Simulation summary

The initial uptake of SiH3(NSi2H6) after the inhibitor aniline (100 Pa; a layer with a one-molecule gap in each cell wherever it stays) on W(110) (bare) against a-Si$_{3}$N$_{4}$ terminated by NH$_{2}$ at 4.3 per nm² and NH at 4.3 per nm² (precursor pressure of 10 Pa) was studied in transition-state theory on optB88-vdW//r2SCAN+rVV10 (no better than guessing on published processes) (remark: r2SCAN+rVV10 missed its lab check on sticking probabilities; first steps on ideal surfaces, not a film's selectivity; one patch of a glass that a learned potential made; the slab has a lower form; this approach missed its lab check on selectivity; uptake on Si3N4 may be too low; uptake on W(110) may be too high), where its log10 of the ratio of the uptake rate on W(110) to that on Si$_{3}$N$_{4}$ at 150 °C equals 8.4, its log10 of the ratio of the uptake rate on W(110) to that on Si$_{3}$N$_{4}$ at 250 °C equals 7.8 and its log10 of the ratio of the uptake rate on W(110) to that on Si$_{3}$N$_{4}$ at 350 °C equals 7.4.